We ran PBEsol on the (11-20) surface plane of In4AlN3P2 (space group No. 160) (slab thickness = 7.3 Å) and found that its electron affinity is 4.5 eV. We ran PBEsol on the (010) surface plane of Ga3AlN4 (space group No. 8) (slab thickness = 6.3 Å) and found that its electron affinity is 3.9 eV. We ran rVV10 on a sheet of Mo2Se3Te (space group C2/m) (2 layers) and found that its electron affinity is 3.9 eV. When the (001) surface of RbHgBr3 (space group C2/m) (10.2 Å film) is calculated with LDA, the electron affinity is 3.8 eV. When Sn substituting for Pb in a sheet of PbI2 (1 in 12) is calculated with r2SCAN, the electron affinity is 3.8 eV. When the (11-20) surface plane of Ca2LaBiO6 (space group No. 148) (slab thickness = 12.0 Å) is calculated with r2SCAN, the electron affinity is 3.7 eV. We ran r2SCAN on the (110) surface of In2AsBi (space group I-42d) (6.9 Å film) and found that its electron affinity is 4.3 eV. We ran r2SCAN on the (100) surface plane of plutonium oxyfluoride (PuOF) (space group No. 129) (slab thickness = 5.9 Å) and found that its electron affinity is 1.7 eV. We ran LDA on the (010) surface plane of monocalcium aluminate (CaAl2O4) (space group No. 11) (slab thickness = 9.4 Å) and found that its electron affinity is 1.7 eV. When a 2D form of Bi2Sb4S4Te5 is calculated with LDA, the electron affinity is 4.9 eV. When the (010) surface plane of CsK2Cl3 (space group No. 71) (slab thickness = 9.8 Å) is calculated with optPBE-vdW, the electron affinity is 1.7 eV. We ran HISS on the (100) surface plane of Na5GaGe2 (space group No. 11) (slab thickness = 11.1 Å) and found that its electron affinity is 2.4 eV. We ran PBEsol on the (001) surface of orthorhombic CsO4I (space group Pnma) (7.2 Å film) and found that its electron affinity is 4.6 eV. We ran HSE06 on the (100) surface plane of Sc2Se (space group No. 62) (slab thickness = 3.6 Å) (remark: doubtful) and found that its electron affinity is 3.2 eV. We ran HSE06 on a slab model of the (001) surface of yttria (Y2O3) (approximately 13 Å thick, with Lu on the outermost Y sites) and found that its electron affinity is 1.4 eV. When the (001) surface plane of KLiCu2Cl4 (space group No. 23) (slab thickness = 4.0 Å) is calculated with rev-vdW-DF2 (remark: doubtful: the result may owe much to the strain of another method's geometry), the electron affinity is 2.9 eV. We ran r2SCAN on the (010) surface plane of SrFeO2Cl (space group No. 12) (slab thickness = 7.8 Å) (remark: not the ground state) and found that its electron affinity is 3.5 eV. When neutral antisite Te on the Se sublattice (TeSe) (next to 3 Mo) in a sheet of WMo2Se3Te3 (27-atom host supercell) is calculated with r2SCAN (remark: doubtful), the electron affinity is 3.7 eV. When the (11-20) surface of Cd3Hg2STe4 (space group R3m) (6.8 Å film) is calculated with EV93, the electron affinity is 3.5 eV. When the (001) surface of CsRb4I5 (space group Immm) (13.0 Å film) is calculated with optB88-vdW, the electron affinity is 2.1 eV. When a slab model of the (100) surface of strontium peroxide (SrO2) (approximately 10 Å thick, with S on the outermost O sites) is calculated with r2SCAN, the electron affinity is 3.3 eV. When a 2D form of MgSb2F8 (space group No. 12) (1 layer thick) is calculated with rVV10, the electron affinity is 1.9 eV. We ran r2SCAN+D3(BJ)+SOC on the (100) surface plane of SrCaSb (space group No. 139) (slab thickness = 4.8 Å) and found that its electron affinity is 2.1 eV. When the (110) surface plane of Ag2PbBr4 (space group No. 12) (slab thickness = 4.2 Å) is calculated with PBEsol, the electron affinity is 4.7 eV. When the (010) surface of TiVO4 (space group Pmc21) (8.7 Å film) is calculated with r2SCAN, the electron affinity is 5.3 eV. We ran mBEEF on a slab model of the (111) surface of Fr2PtI6 (with a thickness of about 13 Å, orientation given in the ordered crystal's own axes) and found that its electron affinity is 4.7 eV. We ran HSE06 on the (110) surface plane of InCu3O2 (space group No. 64) (slab thickness = 4.6 Å) and found that its electron affinity is 3.2 eV. We ran PBEsol on the (11-20) surface of RbNbCl6 (space group R-3) (9.4 Å film) and found that its electron affinity is 5.2 eV. When a (110) film of TiRhAs (about 8 Å thick (on the ordered crystal's own axes), with P for the outermost As) is calculated with HSE03, the electron affinity is 3.7 eV. We ran LDA on the (110) surface of TlCuZrSe3 (space group Cmcm) (11.0 Å film) and found that its electron affinity is 4.4 eV. We ran LDA on the (100) surface of CsNaTe (space group P4/nmm) (7.9 Å film) and found that its electron affinity is 2.6 eV. We ran HSEsol on a slab model of the (11-20) surface of SrHgO2 (approximately 12 Å thick, with Cd on the outermost Hg sites) and found that its electron affinity is 1.9 eV.